Computed values

AgSn₂ [Fm3̄m, #225] (under biaxial strain of +0.8% in the (111) plane) was studied in PET-OMAD-S (machine-learned potential), where its strain energy Es equals -0.349 meV per atom and its mean in-plane stress (negative in compression) equals -0.227 GPa.